Simulation summary

| Crystal | Case | Theory | Remark | Result |
|---|---|---|---|---|
| p-OSG (SiCOH) with 2 CH3 per 3 Si (cell composition Si27C18O45H54) | one triplet O2 molecule, bottleneck of one cell, d(center–nearest atom) = 2.66 Å in the unperturbed host, guest–host d_min = 2.69 Å for O···H | PBE0-D3(BJ) on r²SCAN+rVV10 geometries | not checked against measurements; the glass is a bond-switching model; the search can miss sites where the gas takes an electron or reacts; the top is approximate, as no saddle converged | overall permeation barrier along the optimal minimum-energy path (MEP) through the glass, referenced to the isolated gas species -0.11 eV; diffusion activation energy E_D (maximum along the most favourable pathway through the glass, measured from the most stable site) 0.05 eV |
| amorphous SiCN:H dielectric whose H atomic fraction is 39% (represented by Si36N22C28H54) | one He atom, bottleneck in one cell, ring of 13 Si + 10 C + 3 N, center 1.98 Å from the closest atom of the pristine glass, closest contact d(He–H) = 2.04 Å | r²SCAN on r²SCAN+rVV10 geometries | not checked against measurements; the glass is a bond-switching model | overall permeation barrier along the optimal minimum-energy path (MEP) through the glass, referenced to the isolated gas species 0.17 eV; diffusion activation energy E_D (maximum along the most favourable pathway through the glass, measured from the most stable site) 0.17 eV |
| non-crystalline HfAl2O5 | one He atom | rev-vdW-DF2 on r²SCAN+rVV10 geometries | not checked against measurements; a learned potential made the glass | energy barrier for permeation from the gas phase to the highest saddle point on the most favourable path through the glass, median across 5 simulation cells 1.69 eV; migration barrier from the lowest-energy site to the highest saddle point on the most favorable path through the glass, median across 5 simulation cells 1.35 eV |
| amorphous organosilica (SiCOH) with a quarter of its siloxane linkages replaced by Si-CH2-Si (represented by Si32C16O48H32) | one NO molecule, one simulation cell's bottleneck, Si10C3O7 ring, centered 1.62 Å from the closest atom of the pristine glass, closest contact O···H = 2.10 Å | r²SCAN on r²SCAN+rVV10 geometries | not checked against measurements; the glass is a bond-switching model; the search can miss sites where the gas takes an electron or reacts | overall permeation barrier along the optimal minimum-energy path (MEP) through the glass, referenced to the isolated gas species 0.79 eV; diffusion activation energy E_D (maximum along the most favourable pathway through the glass, measured from the most stable site) 0.93 eV |
| non-crystalline Al3O3N | one Ar atom, passing through a ring of 6 Al, 1 N and 5 O at one periodic cell's bottleneck, centred 1.33 Å from the nearest atom of the undisturbed structure, closest contact 2.58 Å between Ar of the gas and O of the glass | rev-vdW-DF2 on r²SCAN+rVV10 geometries | not checked against measurements; a learned potential made the glass; bonds of the glass change; a lower path may be missing | overall permeation barrier along the optimal minimum-energy path (MEP) through the glass, referenced to the isolated gas species 6.05 eV; diffusion activation energy E_D (maximum along the most favourable pathway through the glass, measured from the most stable site) 3.78 eV |
| amorphous SiOC (9 at.% C, no H, modeled as Si42C10O64) | one H2 molecule, passing through a ring of 12 Si, 1 C and 11 O at one periodic cell's bottleneck, centred 2.84 Å from the nearest atom of the undisturbed structure, closest contact 2.49 Å between H of the gas and O of the glass | r²SCAN on r²SCAN+rVV10 geometries | not checked against measurements; the glass is a bond-switching model | overall permeation barrier along the optimal minimum-energy path (MEP) through the glass, referenced to the isolated gas species 0.01 eV; diffusion activation energy E_D (maximum along the most favourable pathway through the glass, measured from the most stable site) 0.05 eV |
| compacted amorphous SiO2 | one Ar atom, at the bottleneck of one simulation cell, within a ring of 8 Si and 8 O, centered 1.9 Å from the nearest atom of the unperturbed glass, shortest contact Ar···O 2.49 Å | r²SCAN+rVV10 | not checked against measurements; the glass is a bond-switching model | overall permeation barrier along the optimal minimum-energy path (MEP) through the glass, referenced to the isolated gas species 1.56 eV; diffusion activation energy E_D (maximum along the most favourable pathway through the glass, measured from the most stable site) 1.81 eV; ZPE correction to the permeation barrier 0.03 eV |
| hydrogenated amorphous silicon-carbon alloy (a-SiC:H) with 42 at.% H (model composition Si40C44H60) | one HCl molecule, at one supercell's bottleneck, with a closest H–H contact of 1.23 Å and its centre 1.82 Å from the nearest atom of the empty host | r²SCAN+rVV10 | not checked against measurements; the glass is a bond-switching model; for the intact gas, which may also react with the glass; a lower path may be missing | overall permeation barrier along the optimal minimum-energy path (MEP) through the glass, referenced to the isolated gas species 1.16 eV; diffusion activation energy E_D (maximum along the most favourable pathway through the glass, measured from the most stable site) 1.47 eV; ZPE correction to the permeation barrier 0.06 eV |
| amorphous Al2O3 | one Kr atom, at one cell's bottleneck, in a ring of 5 Al and 5 O atoms, centred 1.26 Å from the nearest atom of the undisturbed glass, closest contact Kr to O 2.41 Å | PBE0-D3(BJ) on r²SCAN+rVV10 geometries | not checked against measurements; a learned potential made the glass; bonds of the glass change | overall permeation barrier along the optimal minimum-energy path (MEP) through the glass, referenced to the isolated gas species 5.83 eV; diffusion activation energy E_D (maximum along the most favourable pathway through the glass, measured from the most stable site) 4.23 eV |
| non-crystalline Si2N2O | one N2 molecule | PBE0-D3(BJ) on r²SCAN+rVV10 geometries | not checked against measurements; a learned potential made the glass; for the intact gas, which may also react with the glass | energy barrier for permeation from the gas phase to the highest saddle point on the most favourable path through the glass, median across 5 simulation cells 4.44 eV; migration barrier from the lowest-energy site to the highest saddle point on the most favorable path through the glass, median across 5 simulation cells 3.86 eV |
| methylated silica glass (SiCOH) with equal numbers of methyl groups and Si atoms (simulation cell Si22C22O33H66) | one H2 molecule, at one supercell's bottleneck, with a closest H–H contact of 2.34 Å and its centre 2.02 Å from the nearest atom of the empty host | rev-vdW-DF2 on r²SCAN+rVV10 geometries | not checked against measurements; the glass is a bond-switching model | overall permeation barrier along the optimal minimum-energy path (MEP) through the glass, referenced to the isolated gas species 0.08 eV; diffusion activation energy E_D (maximum along the most favourable pathway through the glass, measured from the most stable site) 0.22 eV |
| Si32P4O74 supercell representing PSG with Si/P = 8 | one HF molecule, bottleneck of one cell, d(center–nearest atom) = 2.12 Å in the unperturbed host, guest–host d_min = 1.96 Å for H···O | r²SCAN+rVV10 | not checked against measurements; the glass is a bond-switching model; a lower path may be missing | overall permeation barrier along the optimal minimum-energy path (MEP) through the glass, referenced to the isolated gas species -0.11 eV; diffusion activation energy E_D (maximum along the most favourable pathway through the glass, measured from the most stable site) 0.69 eV; ZPE correction to the permeation barrier 0.06 eV |
| OSG (SiCOH) with one methyl group per three Si atoms (modeled as Si30C10O55H30) | one NO molecule, bottleneck of one cell, d(center–nearest atom) = 1.66 Å in the unperturbed host, guest–host d_min = 2.18 Å for N···H | PBE0-D3(BJ) on r²SCAN+rVV10 geometries | not checked against measurements; the glass is a bond-switching model; the search can miss sites where the gas takes an electron or reacts; the barrier is only a lower bound for its path; the top is approximate, as no saddle converged | overall permeation barrier along the optimal minimum-energy path (MEP) through the glass, referenced to the isolated gas species 0.41 eV; diffusion activation energy E_D (maximum along the most favourable pathway through the glass, measured from the most stable site) 0.65 eV |
| non-crystalline Si3N4 | one Kr atom, at the bottleneck of one simulation cell, within a ring of 6 Si and 6 N, centered 1.71 Å from the nearest atom of the unperturbed glass, shortest contact Kr···N 2.45 Å | PBE0-D3(BJ) on r²SCAN+rVV10 geometries | not checked against measurements; a learned potential made the glass; bonds of the glass change | overall permeation barrier along the optimal minimum-energy path (MEP) through the glass, referenced to the isolated gas species 8.26 eV; diffusion activation energy E_D (maximum along the most favourable pathway through the glass, measured from the most stable site) 6.86 eV |
| non-crystalline Si4O5N2 | one Kr atom | PBE0-D3(BJ) on r²SCAN+rVV10 geometries | not checked against measurements; a learned potential made the glass | energy barrier for permeation from the gas phase to the highest saddle point on the most favourable path through the glass, median across 5 simulation cells 3.05 eV; migration barrier from the lowest-energy site to the highest saddle point on the most favorable path through the glass, median across 5 simulation cells 3.28 eV |
| amorphous SiOCN (hydrogen content 11 at.%, cell composition Si40O40N18C10H14) | one Kr atom, site: bottleneck of one cell, ring atoms: 11 Si, 2 C, 2 N, 7 O, center to nearest atom of undisturbed glass: 2.29 Å, closest contact: Kr–H 2.47 Å | PBE0-D3(BJ) on r²SCAN+rVV10 geometries | not checked against measurements; the glass is a bond-switching model | overall permeation barrier along the optimal minimum-energy path (MEP) through the glass, referenced to the isolated gas species 0.51 eV; diffusion activation energy E_D (maximum along the most favourable pathway through the glass, measured from the most stable site) 0.85 eV |
| borophosphosilicate glass with three B and two P to 14 Si (modelled as Si28B6P4O75) | one He atom, at one cell's bottleneck, in a ring of 5 Si, 1 B, 1 P and 7 O atoms, centred 2.16 Å from the nearest atom of the undisturbed glass, closest contact He to O 2.31 Å | r²SCAN+rVV10 | not checked against measurements; the glass is a bond-switching model | overall permeation barrier along the optimal minimum-energy path (MEP) through the glass, referenced to the isolated gas species 0.17 eV; diffusion activation energy E_D (maximum along the most favourable pathway through the glass, measured from the most stable site) 0.21 eV; ZPE correction to the permeation barrier 0.04 eV |
| amorphous SiO2 containing one OH for every six silicon atoms (simulated as Si36O75H6) | one NH3 molecule, at the bottleneck of one simulation cell, within a ring of 9 Si and 9 O, centered 1.73 Å from the nearest atom of the unperturbed glass, shortest contact H···O 1.88 Å | r²SCAN on r²SCAN+rVV10 geometries | not checked against measurements; the glass is a bond-switching model | overall permeation barrier along the optimal minimum-energy path (MEP) through the glass, referenced to the isolated gas species 0.47 eV; diffusion activation energy E_D (maximum along the most favourable pathway through the glass, measured from the most stable site) 1.03 eV |
| non-crystalline ZrSiO4 | one He atom | PBE0-D3(BJ) on r²SCAN+rVV10 geometries | the same calculation in r2SCAN+rVV10 missed its lab check on average over such films; a learned potential made the glass | energy barrier for permeation from the gas phase to the highest saddle point on the most favourable path through the glass, median across 5 simulation cells 0.68 eV; migration barrier from the lowest-energy site to the highest saddle point on the most favorable path through the glass, median across 5 simulation cells 0.72 eV |
| amorphous carbon hydrogenated to 36 at.% H (model composition C96H54) | one CH4 molecule, at one supercell's bottleneck, with a closest H–H contact of 1.38 Å and its centre 1.52 Å from the nearest atom of the empty host | rev-vdW-DF2 on r²SCAN+rVV10 geometries | not checked against measurements; the glass is a bond-switching model | overall permeation barrier along the optimal minimum-energy path (MEP) through the glass, referenced to the isolated gas species 3.76 eV; diffusion activation energy E_D (maximum along the most favourable pathway through the glass, measured from the most stable site) 4.13 eV |
| a-SiN:H ([H] = 20 at.%, cell composition Si44N62H26) | one H2 molecule, at the bottleneck of one simulation cell, within a ring of 8 Si and 8 N, centered 1.86 Å from the nearest atom of the unperturbed glass, shortest contact H···N 1.91 Å | PBE0-D3(BJ) on r²SCAN+rVV10 geometries | not checked against measurements; the glass is a bond-switching model | overall permeation barrier along the optimal minimum-energy path (MEP) through the glass, referenced to the isolated gas species 0.79 eV; diffusion activation energy E_D (maximum along the most favourable pathway through the glass, measured from the most stable site) 0.84 eV |
| non-crystalline GeS2 | one He atom | PBE0-D3(BJ) on r²SCAN+rVV10 geometries | not checked against measurements; a learned potential made the glass; in some cells a lower path may be missing | energy barrier for permeation from the gas phase to the highest saddle point on the most favourable path through the glass, median across 5 simulation cells 0.24 eV; migration barrier from the lowest-energy site to the highest saddle point on the most favorable path through the glass, median across 5 simulation cells 0.27 eV |